compound, symmetry, system, theory, remark, result
tetragonal MnO6SnSr2, "I4/m, No. 87", "(001) biaxial strain, ε = +2.4%", DFT-PBEsol, without LO-TO splitting, highest-frequency Γ mode without LO–TO splitting 744 cm-1
cubic Nb3Ni, "Pm-3n, No. 223", -, r2SCAN+rVV10, -, mean atomic volume 16.2 Å³/atom
AgCdHgGaTe4, I-4, -, DFT-HSE06, -, effective mass of electrons 0.07 m0
1T-TaS2, P-3m1, +1.2% biaxial strain in the (0001) plane, r2SCAN+D3(BJ), -, wavenumber of the lowest-lying optical phonon at the Brillouin zone centre (negative if imaginary) 215.0 cm-1
Pb3Sn3SeS5, Cm, -, DFT-HSE06, doubtful: it includes the strain energy of another functional's geometry, "E_mix (ref. PbSnSe2 and PbSnS2, both R3m) 1.051 meV per atom"
RbKTl2Ag4Te4, C2/m, -, DFT-PBEsol, -, formation enthalpy -0.38 eV/atom
rhombohedral Cu3KNa2P2, "R-3m, No. 166", -, DFT-PBEsol, -, incompressibility 39 GPa
trigonal Ir2NiSi6, "P-3m1, No. 164", lattice fixed to that of Co2NiSi6, DFT-r2SCAN, -, electronic DOS in a window of about ±0.2 eV centered on the Fermi energy 0.182 states/eV per atom